Within r²SCAN+rVV10, the band of the wag of NH2 bonded to Hf and Si (the lower in wavenumber of 2 such; one mode per cell) at the reacting site after the step N-H* + N-HfCl3* → (N)2HfCl2* + HCl (earlier: HfCl4 binds at N-H and loses Cl as HCl) on β-Si3N4(0001) with NH2 and NH coverages of 6.0 and 6.0 nm⁻² (simulation cell of 1.5 nm²) (remark: such values missed their lab check in r2SCAN+rVV10; the product may have lower forms; less sure, as it couples to atoms that were held) is found to have a harmonic wavenumber of 768 cm-1 and a harmonic wavenumber with D in place of H of 594 cm-1.
Within RPBE//r²SCAN+rVV10, the reaction 1/2 H2(g) → H(surface) on 1.9 H/nm² adsorbed on the initially bare 4H-SiC (11-20) surface (cell area 1.07 nm²) (remark: r2SCAN+rVV10 missed its lab check on metals) is found to have a mean reaction energy (from zero up to this coverage) of -1.09 eV.
Within HSE06 ΔSCF, an O atom (bonded to 3 Al at 1.78 to 1.88 Å; 2.6 Å from the defect's centre; 5.4 Å into the amorphous Al2O3 from the interface) at an O vacancy (charge -2; 5.2 Å into the amorphous Al2O3 from the interface) in a stack of amorphous SiO2 with an amorphous Al2O3 overlayer (remark: atoms' shifts narrowly missed their lab check; one small model of the interface) is found to have a core-level O 1s binding-energy shift (relative to the mean line inside the amorphous Al2O3 without the defect) of -0.83 eV.
Within HSE06 hybrid DFT, Bi on Zn's site in zinc-blende ZnSe in F-43m (with the pure elements as reservoirs) (remark: not checked against measurements) is found to have a formation energy with Fermi level in mid gap of 2.53 eV, a most stable charge with Fermi level in mid gap of 1 e, a formation energy with Fermi level at valence band top (charge +1) of 1.32 eV and a formation energy with Fermi level at valence band top (charge 0) of 3.37 eV.
gaseous HfCl2Br2 (name: dibromodichlorohafnium) was studied in binary-encounter-Bethe (BEB) theory on G0W0 levels//ωB97X-D3(BJ) (remark: not checked against measurements), where its peak total electron-impact ionization cross section equals 18.8 Å² and its electron energy at the peak of the ionization cross section equals 66 eV.
Within LC-ωPBE, a Si3≡Si• dangling bond near the SiO2/Si(001) interface, model 3 (0.8 Å into the Si from interface 2, total charge 0, reaction: Si• + HCl → Si-Cl + H) (remark: one path at one site in one model; the released atom ends up bonded, not free; may include a change elsewhere in the stack; not checked against measurements) is found to have an energy of the transition state relative to the neutral dangling bond alone and HCl in the gas of 1.67 eV and an energy of the final state relative to the neutral dangling bond alone and HCl in the gas of 0.62 eV.
Within PBEsol on HSE06 geometries, the Co(Sn) defect in cassiterite (tin(IV) oxide) (charge -1, spin 2, about D2h symmetry, nucleus: Sn with 6 O at 2.03 to 2.09 Å, 3.68 Å from the atom with the most spin, mean of 4 alike) is found to have a net spin on the atom (in its Voronoi cell) of 0.003 electrons.
The Ta(Ga) defect in zinc-blende gallium monophosphide (charge 0, spin 1, about Td symmetry, nucleus: P with 4 Ga at 2.35 to 2.36 Å, 5.96 Å from the atom with the most spin, mean of 12 alike) was studied in PBEsol on HSE06 geometries, where its net spin on the atom (in its Voronoi cell) equals 0.007 electrons.
Within r²SCAN ΔSCF, an O atom (bonded to 3 Hf at 1.99 to 2.19 Å; 2.2 Å from the defect's centre; 3.6 Å into the amorphous HfO2 from the electrode's outer plane) at interstitial F (1.7 Å into the amorphous HfO2 from the electrode's outer plane) in a stack of HfO2 (amorphous) contacted on both sides by TiN(001) (remark: atoms' shifts narrowly missed their lab check; one small model of the interface; the stack has a lower, rebuilt form; includes a wider rearrangement of the stack; atoms move off their sites; the oxide's binding energies are probably too high) is found to have a core-level O 1s binding energy (from the Fermi level, calibrated to one measured line) of 530.95 eV.
AlSb (F-43m) with Be on 3.12% of the Al sites (5.4×10²⁰ cm⁻³) (periodic array of neutral dopants, at the undoped r2SCAN+rVV10 lattice, no spin-orbit coupling) was studied in TASK on r²SCAN geometries (remark: not checked against measurements), where its band velocity relative to the undoped band's (corrected for the array's band folding, at the Fermi surface) equals 1, its spectral weight kept by the unfolded band (at the Fermi surface) equals 98 %, its share of the band on Be (at the Fermi surface) equals 0.7 % and its share of the band on the replaced atom before doping (at the Fermi surface) equals 0.4 %.
the reaction HCOOH* + Br* → HCOO* + HBr* on Mo(321) precovered with 6.3 Br per nm² (1.11 nm² cell) was studied in rev-vdW-DF2 (remark: this method missed its lab check on clean surfaces' barriers; the layer rearranges into a higher form than its reference, and a lower one may exist; it binds differently on the clean surface), where its energy of the transition state less that on the clean surface, both relative to the gas equals 1.53 eV.
gaseous B(NH2)(NHtBu) (name: amido(tert-butylamido)boron) was studied in ωB97M-V//ωB97X-D3(BJ) (remark: not checked against measurements), where its adiabatic electron affinity equals 0.15 eV.
Within r²SCAN on HSE06 geometries, the Ta(Ga) defect in ZB gallium monoarsenide (charge +1, spin 1/2, about D2d symmetry, nucleus: Ta with 4 As at 2.50 Å, part of the defect and with the most spin) (remark: transition-metal guests' couplings missed their lab check; the orbital term is left out, and may be large; the isotropic part lacks core polarization; in a test radical the isotropic part was over 25% off the all-electron value) is found to have an axial ¹⁸¹Ta hyperfine coupling b (A∥ = a + 2b) of -35.8 MHz.
the reaction CHCHCHCCH* → CHCCH* + C2H2* on Co/Si-terminated CoSi2(110) was studied in rev-vdW-DF2, where its C-C distance in the transition state (breaking bond) equals 2.19 Å, its magnitude of the transition state's imaginary frequency (rigid slab) equals 402 cm-1, its net Bader charge on the adsorbate in the transition state equals -3.40 e and its zero-point correction to the forward barrier equals -0.11 eV.
Within r2SCAN meta-GGA, Cl migration by the interstitial mechanism in TaB2 in P6/mmm (at the highest saddle for diffusion within the (001) plane, Cl next to 2 B and 2 Ta) (remark: the real crystal is probably full of vacancies, unlike this ideal one) is found to have a Bader charge of Cl of -1.10 e and a Bader volume of Cl of 12.2 Å³.
Within r2SCAN meta-GGA, an O atom (bonded to 2 Ga; 2.88 Å from the defect) at an O vacancy holding one H (charge +1; as H on metal; the missing O was bonded to 2 In, 1 Ga and 1 Zn; nearest metals Ga at 2.1 Å, In at 2.2 Å, Zn at 2.3 Å, In at 2.9 Å and Ga at 3.5 Å) in amorphous In-Ga-Zn oxide (In:Ga:Zn = 2:3:1) (remark: not checked against measurements; a learned potential made the glass; without the cell's charged background, about 0.2 eV higher per unit of positive charge; with the core hole its sign may differ) is found to have an initial-state O 1s binding-energy shift (relative to its element's mean in the defect-free film) of -0.69 eV and an initial-state O 1s binding-energy shift (relative to the same atom without the defect) of -0.06 eV.
Ge on Si's site near the interface of pseudomorphic Si0.75Ge0.25 on Si(001) (0.7 Å into the Si from interface 1, at a site bonded to 4 Si) was studied in r2SCAN meta-GGA (remark: one site in one model; shallow levels aren't counted), where its stable charge across the gap of Si0.75Ge0.25 equals 0.00 e.
An O atom (bonded to 3 In and 1 Zn at 2.06 to 2.32 Å) in amorphous In-Zn-O with In:Zn = 1:1 (defect-free, melt-quenched sample 7) was studied in r²SCAN with semicore states (remark: such values missed their lab check; a learned potential made the glass), where its quadrupole coupling C_Q of ¹⁷O equals 2.55 MHz.
Within transition-state theory on RPBE with r²SCAN+rVV10's prefactor, a single iridium adatom at a close-packed step of Ag(100) (remark: the same calculation in r2SCAN+rVV10 missed its lab check on barriers; the adatom is metastable, as it's lower once it enters or rearranges the surface) is found to have a rate per path of hopping along the step's foot (25 °C) of 120 s⁻¹, a rate per path of hopping along the step's foot (100 °C) of 15000 s⁻¹, a rate per path of hopping along the step's foot (250 °C) of 3.6e+06 s⁻¹ and a rate per path of hopping along the step's foot (400 °C) of 7.6e+07 s⁻¹.
Within PBEsol on HSE06 geometries, the Pd(Ga) defect in wurtzite gallium mononitride (charge -1, spin 1, about Cs symmetry, nucleus: Ga with 4 N at 1.91 to 1.97 Å, 3.2 Å from the atom with the most spin, mean of 2 alike) (remark: the isotropic part lacks core polarization) is found to have an isotropic ⁶⁹Ga hyperfine coupling a of -12.6 MHz and an axial ⁶⁹Ga hyperfine coupling b (A∥ = a + 2b) of -0.78 MHz.
Sc migration by the vacancy mechanism in Ru2Al3 in I4/mmm (on Ru's site, paired with a vacancy of Ru) was studied in r2SCAN meta-GGA (remark: a structure wasn't relaxed in its final electronic state), where its Bader charge of Sc (at the transition state) equals 1.40 e, its magnetic moment of Sc (at the transition state) equals 0 μB, its relaxation volume (at the transition state) equals 14.1 Å³, its shortest Sc-Al distance (at the transition state) equals 2.68 Å and its shortest Sc-Ru distance (at the transition state) equals 2.85 Å.
P42/nmc-phase ZrO2 whose cation sites are 6.25% Eu and whose O sites are 1.56% vacant, the vacancies compensating the dopant (fully relaxed, single Zr30Eu2O63 SQS) was studied in r²SCAN+rVV10 (remark: not checked against measurements), where its Hill bulk modulus equals 193 GPa and its Hill shear modulus equals 76 GPa.
Within HSE06 hybrid DFT, the Pd(In) defect in AlInP2 in P-4m2 is found to have a distance from the Pd atom to its nearest neighbour, P (charge +1) of 2.37 Å, a displacement of the Pd atom from the lattice site (charge +1) of 0.02 Å, a distance from the Pd atom to its nearest neighbour, P (charge 0) of 2.35 Å, a displacement of the Pd atom from the lattice site (charge 0) of 0.05 Å, a distance from the Pd atom to its nearest neighbour, P (charge -1) of 2.40 Å and a displacement of the Pd atom from the lattice site (charge -1) of 0.01 Å.
P diffusion along the coincidence interface of Ru(0001) with Si-terminated 3C-SiC(111) (matched at 4:3 surface cells, rotated by 30°, SiC strained by 1.4% and 1.4%) was studied in DFT (PBEsol) (remark: the same calculation in r2SCAN missed its lab check; an idealized interface), where its energy of the substitutional P above the most stable state of P there equals 0.00 eV, its energy of the pair of substitutional P and a vacancy on Ru sites above the most stable state of P there equals 1.61 eV and its energy of the P interstitial or interstitialcy above the most stable state of P there equals 1.65 eV.
Within r²SCAN+rVV10 with HSE06 band edges, the Au(Al) defect in Al4Sb3As in P-43m (atomically ordered alloy, growth limit most favourable to defect formation, gold and aluminum chemical potentials of -0.42 and -0.48 eV, respectively, measured from the elements) (remark: the defect may not keep this charge in a larger cell; not checked against measurements) is found to have a formation energy with Fermi level at valence band top (charge +2) of 2.38 eV.
The Ag(B) defect in Al7BN8 in Cm (atomically ordered alloy) was studied in HSE06 hybrid DFT, where its zero phonon line (electron capture at charge -1) equals 3.12 eV, its relaxation energy (electron capture at charge -1) equals 0.65 eV, its mean phonon energy (electron capture at charge -1) equals 78 meV, its lower bound on the Huang Rhys factor (electron capture at charge -1) equals 8.4, its classical barrier to nonradiative capture (electron capture at charge -1) equals 2.34 eV and its emission peak if radiative (electron capture at charge -1) equals 2.47 eV.
The P(Si) defect in zircon-type ZrSiO4 (total magnetic moment 1 μB for q = 0 and 0 μB for q = -1, metastable configuration at q = 0) was studied in HISS (remark: one charge is never the lowest (negative U); it has rearranged away from the named sites; this method missed its lab check), where its transition level above valence band (0/-1) equals 5.34 eV and its transition level below conduction band (0/-1) equals 2.07 eV.
a single O2 molecule on suspended graphene with a two-atom vacancy surrounded by 4 O dopants substituting the rim carbons was studied in HSE06-D3(BJ) on r²SCAN+rVV10 geometries (remark: r2SCAN+rVV10 missed its lab check on the few such cases measured; partly strain, at r2SCAN+rVV10's lattice constant), where its energy relative to the free gas (at the transition state for passing through) equals 4.05 eV and its barrier to pass through the sheet from its physisorption well equals 4.12 eV.
Within rev-vdW-DF2, an ordered monolayer of the carboxylic acid C5H10O2 (R-COOH → RCOO* + H*, R = butyl, H* on a surface anion) on clean (100) facet of MgO (molecular coverage 4.55 nm⁻², 2 per periodic cell) (remark: this kind of calculation missed its lab check; such tilts were far too large) is found to have a mean tilt of the tails from the surface normal of 44.5 degrees.
Within HISS, an O-decorated As vacancy near the Al2O3 interface on the As-terminated In0.5Ga0.5As(001) surface (in the In0.5Ga0.5As, 1.1 Å away from interface 1 with Al2O3, top (001) face, arsenic termination) (remark: one site in one model; shallow levels aren't counted; includes a wider rearrangement of the stack) is found to have a stable charge with the Fermi level at the VBM of In0.5Ga0.5As of 1 e and a stable charge with the Fermi level at the CBM of In0.5Ga0.5As of -1 e.
Ag(Si)–H(i) in diamond cubic elemental silicon in Fd-3m (charge 0, spin 1, about C3v symmetry, nucleus: Si with 4 Si at 2.34 to 2.36 Å, 3.71 Å from the atom with the most spin, mean of 9 alike) was studied in r²SCAN on HSE06 geometries (remark: not fully relaxed; the isotropic part lacks core polarization), where its isotropic ²⁹Si hyperfine coupling a equals -10.8 MHz and its axial ²⁹Si hyperfine coupling b (A∥ = a + 2b) equals -1.98 MHz.
Within r²SCAN on r²SCAN+rVV10 geometries, an Al atom (in C3H8AlO2; bonded to 2 O, and to 2 O of the surface) of the adsorbed product of the step O-AlMe(OiPr)* + H2O → O-Al(OH)(OiPr)* + CH4 (earlier: AlMe2(OiPr) monomer binds at O-H and loses Me as CH4) on hydroxylated (0001) slab of hexagonal La2O3 (OH coverage: 10.0 nm⁻²) (at a coverage of 0.83/nm²) (remark: one of several forms of this termination; the surface is metastable, as it has a lower form; the product may have lower forms; a little less sure, as it converged slowly) is found to have a Bader charge of Al (with the core hole, counting its charge) of 2.93 e and an adsorbate's gain of Bader electrons with the core hole (which overstates the charge transfer) of 0.30.